Computed values

With HSE06 on r²SCAN geometries, we obtain for an O atom (bonded to 4 In at 2.14 to 2.32 Å) in In2O3 with an amorphous structure (pristine, quenched model 7) (remark: such values missed their lab check; a learned potential made the glass) a ¹⁷O quadrupolar coupling constant C_Q of 2.44 MHz.

Calculations on an O atom (bonded to 2 Ga and 2 Zn at 1.88 to 2.11 Å) in amorphous In-Ga-Zn oxide (In:Ga:Zn = 3:2:1) (defect-free, quenched sample 4) with HSE06 on r²SCAN geometries (remark: such values missed their lab check; a learned potential made the glass) yield a ¹⁷O quadrupolar coupling constant C_Q of -2.79 MHz.

With HSE06 on r²SCAN geometries, we obtain for an O atom (bonded to 3 Ga at 1.78 to 1.92 Å) in amorphous Ga-Zn oxide (Ga:Zn = 5:1) (defect-free, quenched sample 5) (remark: such values missed their lab check; a learned potential made the glass) a ¹⁷O quadrupolar coupling constant C_Q of 4.71 MHz.

With r2SCAN, we obtain for an O atom (bonded to 1 In and 2 Ga; 3.96 Å from the defect) at interstitial H (charge +1; as a hydroxyl; nearest metals Ga at 2.4 Å, In at 2.6 Å, Ga at 2.7 Å, In at 2.7 Å and Ga at 2.8 Å) in amorphous In-Ga mixed oxide with a molar In-to-Ga ratio of 2:1 (remark: such values missed their lab check; a learned potential made the glass) a ¹⁷O quadrupolar coupling constant C_Q of 5.80 MHz and an EFG asymmetry parameter η of 0.55.

With HSE06 on r²SCAN geometries, we obtain for an O atom (bonded to 2 Ga and 1 Zn; 2.97 Å from the defect) at interstitial H (charge -1; as H on metal; nearest metals Zn at 1.8 Å, In at 2.0 Å, Zn at 2.0 Å, Ga at 3.1 Å and Zn at 3.6 Å) in amorphous In-Ga-Zn oxide (In:Ga:Zn = 1:3:2) (remark: such values missed their lab check; a learned potential made the glass; usually not the lowest form at this charge; includes a lasting rearrangement of the glass) a ¹⁷O quadrupolar coupling constant C_Q of 5.86 MHz.

With HSE06 on r²SCAN geometries, we obtain for an O atom (bonded to 3 In and 1 Zn at 2.07 to 2.22 Å) in amorphous mixed oxide of indium, gallium and zinc in the atomic proportions 3:1:1 (pristine, quenched model 5) (remark: such values missed their lab check; a learned potential made the glass) a ¹⁷O quadrupolar coupling constant C_Q of 0.83 MHz.

Calculations on an O atom (bonded to 4 Zn; 3.39 Å from the defect) at an O vacancy (charge +2; the missing O was bonded to 1 Ga and 3 Zn; nearest metals Zn at 1.8 Å, Zn at 2.1 Å, Zn at 2.3 Å, Ga at 2.5 Å and Zn at 3.2 Å) in amorphous Ga-Zn oxide (Ga:Zn = 1:5) with HSE06 on r²SCAN geometries (remark: such values missed their lab check; a learned potential made the glass) yield a ¹⁷O quadrupolar coupling constant C_Q of 1.56 MHz.

With r2SCAN, we obtain for an O atom (bonded to 2 In and 2 Zn; to 2 In and 1 Zn without the defect; 2.53 Å from the defect) at an O vacancy holding one H (charge -1; as H on metal; the missing O was bonded to 2 In and 2 Zn; nearest metals In at 1.7 Å, In at 2.0 Å, Zn at 2.3 Å, Zn at 2.9 Å and Ga at 3.6 Å) in amorphous mixed oxide of indium, gallium and zinc in the atomic proportions 5:1:3 (remark: such values missed their lab check; a learned potential made the glass; it may ionize in a larger cell; metals trap two of the electrons, and in HSE06 such forms are almost never as stable as charge +1) a ¹⁷O quadrupolar coupling constant C_Q of 2.51 MHz and an EFG asymmetry parameter η of 0.67.

Calculations on an O atom (bonded to 2 In and 1 Ga; 2.93 Å from the defect) at interstitial H (charge +1; as a hydroxyl; nearest metals Ga at 2.3 Å, Ga at 2.4 Å, Ga at 2.7 Å, Ga at 2.8 Å and In at 2.9 Å) in amorphous In-Ga oxide (In:Ga = 1:1) with HSE06 on r²SCAN geometries (remark: such values missed their lab check; a learned potential made the glass) yield a ¹⁷O quadrupolar coupling constant C_Q of 6.02 MHz.

With HSE06 on r²SCAN geometries, we obtain for an O atom (bonded to 3 Ga; 2.57 Å from the defect) at interstitial H (charge -1; as H on metal; nearest metals Ga at 1.5 Å, Zn at 2.1 Å, Ga at 2.7 Å, Zn at 2.9 Å and Ga at 3.1 Å) in amorphous Ga-Zn mixed oxide with a molar Ga-to-Zn ratio of 1:1 (remark: such values missed their lab check; a learned potential made the glass; usually not the lowest form at this charge) a ¹⁷O quadrupolar coupling constant C_Q of 5.67 MHz.

With HSE06 on r²SCAN geometries, we obtain for an O atom (bonded to 3 In at 2.06 to 2.15 Å) in amorphous In-Zn mixed oxide with a molar In-to-Zn ratio of 5:1 (pristine, quenched model 3) (remark: such values missed their lab check; a learned potential made the glass) a ¹⁷O quadrupolar coupling constant C_Q of 5.40 MHz.

Calculations on an O atom (bonded to 1 In and 3 Zn at 1.92 to 2.14 Å) in amorphous In-Ga-Zn oxide (In:Ga:Zn = 5:1:6) (defect-free, quenched sample 7) with HSE06 on r²SCAN geometries (remark: such values missed their lab check; a learned potential made the glass; the sign means little, as η is near 1) yield a ¹⁷O quadrupolar coupling constant C_Q of 2.02 MHz.

With HSE06 on r²SCAN geometries, we obtain for an O atom (bonded to 1 In, 1 Ga and 2 Zn; 2.74 Å from the defect) at an O vacancy (charge +2; the missing O was bonded to 2 In and 1 Zn; nearest metals Zn at 2.4 Å, Zn at 2.6 Å, In at 2.7 Å, In at 3.0 Å and In at 3.1 Å) in amorphous In-Ga-Zn oxide (In:Ga:Zn = 2:1:3) (remark: such values missed their lab check; a learned potential made the glass) a ¹⁷O quadrupolar coupling constant C_Q of -1.90 MHz.

With HSE06 on r²SCAN geometries, we obtain for an O atom (bonded to 1 Ga and 2 Zn at 1.83 to 1.95 Å) in amorphous Ga-Zn oxide (Ga:Zn = 1:2) (defect-free, quenched sample 5) (remark: such values missed their lab check; a learned potential made the glass) a ¹⁷O quadrupolar coupling constant C_Q of 4.55 MHz.

Calculations on an O atom (bonded to 2 Ga and 2 Zn at 1.86 to 2.16 Å) in amorphous mixed oxide of indium, gallium and zinc in the atomic proportions 1:3:6 (pristine, quenched model 5) with r2SCAN (remark: such values missed their lab check; a learned potential made the glass) yield a ¹⁷O quadrupolar coupling constant C_Q of 4.33 MHz and an EFG asymmetry parameter η of 0.54.

With LAK on r²SCAN geometries, we obtain for an O atom (bonded to 3 In and 1 Zn; 2.77 Å from the defect) at interstitial H (charge -1; as H on metal; nearest metals Zn at 1.6 Å, In at 1.9 Å, Zn at 2.2 Å, Zn at 3.1 Å and In at 3.2 Å) in amorphous In-Zn mixed oxide with a molar In-to-Zn ratio of 1:5 (remark: such values missed their lab check; a learned potential made the glass; usually not the lowest form at this charge; includes a lasting rearrangement of the glass) a ¹⁷O quadrupolar coupling constant C_Q of -2.28 MHz.

With HSE06 on r²SCAN geometries, we obtain for an O atom (bonded to 5 Zn; 2.49 Å from the defect) at interstitial H (charge +1; as a hydroxyl; nearest metals Zn at 2.2 Å, Zn at 2.3 Å, Zn at 2.5 Å, Zn at 2.7 Å and Zn at 2.7 Å) in amorphous In-Zn mixed oxide with a molar In-to-Zn ratio of 1:3 (remark: such values missed their lab check; a learned potential made the glass) a ¹⁷O quadrupolar coupling constant C_Q of -2.03 MHz.

With HSE06 on r²SCAN geometries, we obtain for an O atom (bonded to 2 In and 1 Ga; 2.62 Å from the defect) at interstitial H (charge -1; as a hydroxyl; nearest metals Ga at 2.3 Å, In at 2.4 Å, Ga at 2.6 Å, In at 2.6 Å and In at 3.4 Å) in amorphous In-Ga mixed oxide with a molar In-to-Ga ratio of 3:1 (remark: such values missed their lab check; a learned potential made the glass; it may ionize in a larger cell; metals trap two of the electrons, and in HSE06 such forms are almost never as stable as charge +1) a ¹⁷O quadrupolar coupling constant C_Q of 4.03 MHz.

With HSE06 on r²SCAN geometries, we obtain for an O atom (bonded to 2 In and 2 Zn; 2.59 Å from the defect) at interstitial H (charge -1; as H on metal; nearest metals Zn at 1.6 Å, In at 2.2 Å, Zn at 2.4 Å, Zn at 3.1 Å and In at 3.3 Å) in amorphous In-Zn mixed oxide with a molar In-to-Zn ratio of 1:2 (remark: such values missed their lab check; a learned potential made the glass; usually not the lowest form at this charge) a ¹⁷O quadrupolar coupling constant C_Q of 3.57 MHz.

With LAK on r²SCAN geometries, we obtain for an O atom (bonded to 3 In and 1 Zn; 3.22 Å from the defect) at an O vacancy holding one H (charge +1; as H on metal; the missing O was bonded to 4 In; nearest metals In at 1.9 Å, In at 2.1 Å, In at 2.4 Å, In at 2.6 Å and In at 3.3 Å) in amorphous In-Zn mixed oxide with a molar In-to-Zn ratio of 2:1 (remark: such values missed their lab check; a learned potential made the glass) a ¹⁷O quadrupolar coupling constant C_Q of 2.60 MHz.

Calculations on an O atom (bonded to 2 Ga and 1 Zn; 3.78 Å from the defect) at interstitial H (charge +1; as a hydroxyl; nearest metals Zn at 2.3 Å, Ga at 2.4 Å, Zn at 2.5 Å, Ga at 2.7 Å and Ga at 3.2 Å) in amorphous Ga-Zn mixed oxide with a molar Ga-to-Zn ratio of 2:1 with HSE06 on r²SCAN geometries (remark: such values missed their lab check; a learned potential made the glass; includes a lasting rearrangement of the glass; the sign means little, as η is near 1) yield a ¹⁷O quadrupolar coupling constant C_Q of 5.15 MHz.

With LAK on r²SCAN geometries, we obtain for an O atom (bonded to 2 Ga and 1 Zn; 3.69 Å from the defect) at an O vacancy holding one H (charge -1; as H on metal; the missing O was bonded to 1 In, 1 Ga and 1 Zn; nearest metals Zn at 2.2 Å, Ga at 2.2 Å, In at 2.5 Å, Ga at 2.8 Å and Zn at 3.1 Å) in amorphous mixed oxide of indium, gallium and zinc in the atomic proportions 1:4:1 (remark: such values missed their lab check; a learned potential made the glass; it may ionize in a larger cell; metals trap two of the electrons, and in HSE06 such forms are almost never as stable as charge +1) a ¹⁷O quadrupolar coupling constant C_Q of 5.74 MHz.

With r2SCAN, we obtain for an O atom (bonded to 3 Ga at 1.88 to 1.91 Å) in amorphous In-Ga mixed oxide with a molar In-to-Ga ratio of 1:5 (pristine, quenched model 3) (remark: such values missed their lab check; a learned potential made the glass) a ¹⁷O quadrupolar coupling constant C_Q of 7.50 MHz and an EFG asymmetry parameter η of 0.17.

Calculations on an O atom (of a hydroxyl; neighbours Zn at 2.08 Å (which has 5 O), In at 2.23 Å (6 O), In at 2.28 Å (7 O); H at 0.973 Å; 0.97 Å from the defect) at interstitial H (charge +1; as a hydroxyl; nearest metals Zn at 2.5 Å, In at 2.7 Å, Zn at 2.7 Å, In at 2.8 Å and Ga at 3.1 Å) in amorphous In-Ga-Zn oxide (In:Ga:Zn = 2:3:1) with HSE06 on r²SCAN geometries (remark: such values missed their lab check; a learned potential made the glass; includes a lasting rearrangement of the glass) yield a ¹⁷O quadrupolar coupling constant C_Q of -4.94 MHz and an EFG asymmetry parameter η of 0.18.